Ag2CoSn (P63/mmc, No. 194) by MACE-MPA-0 (machine-learned potential) => bulk modulus K 87 GPa
Lu5YO9 (P3m1, No. 156) by PET-OMAD-S+D3(BJ) (machine-learned potential) (remark: doubtful: it relaxed to a cell whose proportions differ from the given one's by over 8%) => C44 131.8 GPa, Poisson's ratio νH in the Hill approximation 0.197, polycrystalline longitudinal sound velocity 5.655 km/s, vt (polycrystal) 3.472 km/s, Debye temperature from elastic constants 496.6 K
Pb4AsI5 (C2/m, No. 12) by rev-vdW-DF2 => mean atomic volume 41 Å^3/atom
Sn2SiC (P3m1, No. 156), +2% strain applied along the [0001] axis by DFT (LDA) => electronic density of states near the Fermi level (within about 0.2 eV) 0.206 states/eV per atom, ⟨vF⟩ 3.897 10⁵ m/s
NaIn2I3 (Immm, No. 71) by MACE-MPA-0 (machine-learned potential) => mean atomic volume 41 Å^3/atom
RbNa2H2F (I4/mmm, No. 139) by DFT-PBEsol => lowest ω_opt(Γ) (< 0 if imaginary) -81.99 cm-1, mean electronic dielectric constant ε∞ 2.797, long-wavelength index of refraction (isotropic average) 1.672, birefringence Δn (ne − no) -0.053
Sr2HfO3F2 (P4/nmm, No. 129) by DFT-r2SCAN => mean atomic volume 15 Å^3/atom
TiCoNiGa (I-4m2), at 4 GPa by DFT-HSE06 => lowest ω_opt(Γ) (< 0 if imaginary) 181.4 cm-1
vanadium diphosphide (VP2) (C2/m, No. 12) by SCAN => electronic density of states near the Fermi level (within about 0.2 eV) 0.124 states/eV per atom
Mg2PbSiAs4 (I-4) by CAM-B3LYP => calculated bandgap energy 3.6 eV
NbRh2Al (P4/mmm) by DFT-PBEsol => electronic density of states near the Fermi level (within about 0.2 eV) 0.540 states/eV per atom, ⟨vF⟩ 5.739 10⁵ m/s, Hill-averaged shear modulus GH 113.8 GPa, VRH Young's modulus 292.9 GPa, C11 395.2 GPa, C12 119.5 GPa
Li2ZnGeTe4 (I-4, No. 82) by DFT-HSE06 => calculated bandgap energy 1.8 eV